DFT results

cubic lead titanate [Pm-3m] was studied in HSE06, where its magnetization M equals 0.00 μB per atom.